Computed values

Crystal & Space group & Method & Resistivity times mean free path, ρλ (along c) [10⁻¹⁶ Ω m²] \\
\hline
Ga3Sb2 & P-3m1 & PBEsol & 17.85 \\